formula & symmetry & functional & bulk modulus [GPa] \\
\hline
NiCoMg$_4$O$_6$ & C2/m, no. 12 & MACE-MPA-0 (machine-learned potential) & 170 \\